DFT results

When the (010) surface of Zn$_3$WN$_4$ [Pmn2$_1$] (atoms: as cut) is calculated with r²SCAN+rVV10, the ionization potential (semilocal DFT) is 5.13 eV and the electron affinity (semilocal DFT) is 2.16 eV.

We ran r²SCAN+rVV10 on the (10-1) surface of Na$_3$BiO$_4$ [P2/c] (atoms: as cut, against: water) and found that its ionization potential (semilocal DFT) is 5.66 eV and its electron affinity (semilocal DFT) is 4.00 eV.

When the (01-12) surface of ecandrewsite (ZnTiO$_3$) (against: water) is calculated with r²SCAN+rVV10, the ionization potential (semilocal DFT) is 6.90 eV and the electron affinity (semilocal DFT) is 3.42 eV.

We ran r²SCAN+rVV10 on the (110) surface of K$_2$ZnO$_2$ [Ibam] and found that its ionization potential (semilocal DFT) is 2.06 eV and its electron affinity (semilocal DFT) is -0.63 eV.

We ran r²SCAN+rVV10 on the (0001) surface of SrZn$_2$As$_2$ [P-3m1] (against: InP) and found that its ionization potential (semilocal DFT) is 4.63 eV and its electron affinity (semilocal DFT) is 3.89 eV.

When the (100) surface of Pb$_3$SnTe$_4$ [Pm-3m] (atoms: as cut) is calculated with r²SCAN+rVV10, the ionization potential (semilocal DFT) is 3.96 eV and the electron affinity (semilocal DFT) is 3.76 eV.

We ran r2SCAN on the (01-12) surface of Ca3Al2O6 [R-3] (atoms: as cut) and found that its ionization potential (semilocal DFT) is 5.05 eV and its electron affinity (semilocal DFT) is 1.09 eV.

We ran r²SCAN+rVV10 on the (010) surface of AlSiCN [Pmn2$_1$] (remark: from the mean of two faces 0.8 eV apart) and found that its ionization potential (semilocal DFT) is 5.73 eV and its electron affinity (semilocal DFT) is 2.23 eV.

When the (110) surface of BaSiO3 [P212121] is calculated with r2SCAN, the ionization potential (semilocal DFT) is 6.92 eV and the electron affinity (semilocal DFT) is 1.56 eV.

We ran r2SCAN on the (001) surface of SrSm2Mo4O16 [C2/c] (atoms: as cut) (remark: 4f levels left out) and found that its ionization potential (semilocal DFT) is 4.49 eV and its electron affinity (semilocal DFT) is 0.65 eV.

When the (102) surface of CuCd$_2$GaTe$_4$ [I-4] is calculated with r²SCAN+rVV10, the ionization potential (semilocal DFT) is 5.06 eV and the electron affinity (semilocal DFT) is 4.29 eV.

When the (100) surface of Ruddlesden-Popper Ba2SnO4 [I4/mmm] is calculated with r²SCAN+rVV10, the ionization potential (semilocal DFT) is 4.64 eV and the electron affinity (semilocal DFT) is 1.13 eV.

We ran r²SCAN+rVV10 on the (100) surface of double perovskite Sr$_2$AlTaO$_6$ (remark: from the mean of two faces 2.1 eV apart; about 0.8 eV more on a face of like energy) and found that its ionization potential (semilocal DFT) is 5.28 eV and its electron affinity (semilocal DFT) is 1.10 eV.

We ran r2SCAN on the (10-14) surface of Ba$_3$SrNb$_2$O$_9$ [P6$_3$/m] and found that its ionization potential (semilocal DFT) is 5.61 eV and its electron affinity (semilocal DFT) is 1.48 eV.

We ran r²SCAN+rVV10 on the (11-2) surface of RbLiSnO$_2$ [C2/m] (remark: a learned potential puts a cut that couldn't be used 0.09 J/m² lower) and found that its ionization potential (semilocal DFT) is 3.12 eV and its electron affinity (semilocal DFT) is 1.26 eV.

We ran r²SCAN+rVV10 on the (110) surface of AgZnGaTe$_3$ [I-42d] and found that its ionization potential (semilocal DFT) is 5.21 eV and its electron affinity (semilocal DFT) is 4.29 eV.

When the (111) surface of RbAlO$_2$ [Fd-3m] is calculated with r²SCAN+rVV10 (remark: from the mean of two faces 0.8 eV apart; the crystal distorts in a learned potential), the ionization potential (semilocal DFT) is 4.81 eV and the electron affinity (semilocal DFT) is 0.58 eV.

When the (100) surface of ZnScGaO$_4$ [C2/m] is calculated with r²SCAN+rVV10, the ionization potential (semilocal DFT) is 7.17 eV and the electron affinity (semilocal DFT) is 4.05 eV.

We ran r²SCAN+rVV10 on the (010) surface of Ag2CdGeS4 [Pmn21] (atoms: as cut) and found that its ionization potential (semilocal DFT) is 5.18 eV and its electron affinity (semilocal DFT) is 4.04 eV.

We ran r²SCAN+rVV10 on the (010) surface of SrCaSi [Pnma] and found that its ionization potential (semilocal DFT) is 3.17 eV and its electron affinity (semilocal DFT) is 2.52 eV.

When the (001) surface of Ba2WO5 [Pnma] (atoms: as cut) is calculated with r²SCAN+rVV10, the ionization potential (semilocal DFT) is 3.37 eV and the electron affinity (semilocal DFT) is 0.12 eV.

We ran r²SCAN+rVV10 on the (100) surface of Li$_2$TiSiO$_5$ [P4/nmm] and found that its ionization potential (semilocal DFT) is 6.41 eV and its electron affinity (semilocal DFT) is 2.56 eV.

We ran r²SCAN+rVV10 on the (110) surface of SrSnGeO$_5$ [P-1] and found that its ionization potential (semilocal DFT) is 7.06 eV and its electron affinity (semilocal DFT) is 3.75 eV.

When the (100) surface of Mg$_3$CdTe$_4$ [P-4m2] (atoms: as cut) is calculated with r²SCAN+rVV10, the ionization potential (semilocal DFT) is 5.20 eV and the electron affinity (semilocal DFT) is 2.75 eV.

We ran r²SCAN+U+rVV10 on the (100) surface of Ca2Ni3O8 [C2/m] (atoms: as cut, against: InP) and found that its ionization potential (semilocal DFT) is 1.54 eV, its electron affinity (semilocal DFT) is 0.40 eV, its electron injection barrier from InP (non-hybrid DFT) is 3.92 eV, its E$_v$(InP) − E$_v$ at the semilocal DFT level is -3.83 eV and its limiting barrier height for carriers from InP without a hybrid functional is -3.83 eV.

We ran r2SCAN on the (111) surface of Sr$_2$ZrO$_4$ [Pbam] (atoms: as cut) and found that its ionization potential (semilocal DFT) is 5.69 eV and its electron affinity (semilocal DFT) is 1.62 eV.

When the (10-1) surface of two-layer pseudowollastonite (CaSiO3) [C2/c] (atoms: as cut, against: GaN) is calculated with r2SCAN, the ionization potential (semilocal DFT) is 8.04 eV and the electron affinity (semilocal DFT) is 2.58 eV.

When the (010) surface of SrGe7N10 [Pc] (atoms: as cut) is calculated with r²SCAN+rVV10, the ionization potential (semilocal DFT) is 4.56 eV and the electron affinity (semilocal DFT) is 1.75 eV.

When the (100) surface of SrPbCl$_2$F$_2$ [P4mm] is calculated with r2SCAN (remark: a learned potential puts a cut that couldn't be used 0.24 J/m² lower), the ionization potential (semilocal DFT) is 7.29 eV and the electron affinity (semilocal DFT) is 2.71 eV.

When the (100) surface of RbErHgTe$_3$ [Cmcm] (atoms: as cut) is calculated with r²SCAN+rVV10 (remark: a learned potential puts a cut that couldn't be used 0.06 J/m² lower; 4f levels left out), the ionization potential (semilocal DFT) is 4.30 eV and the electron affinity (semilocal DFT) is 3.10 eV.

We ran r²SCAN+rVV10 on the (102) surface of Ga$_4$SnSb$_2$Se [I-42m] (atoms: as cut, against: Si) and found that its ionization potential (semilocal DFT) is 4.81 eV and its electron affinity (semilocal DFT) is 4.47 eV.

When the (001) surface of Ba$_2$SrTi$_2$O$_7$ [I4/mmm] is calculated with r²SCAN+rVV10, the ionization potential (semilocal DFT) is 3.37 eV and the electron affinity (semilocal DFT) is 1.00 eV.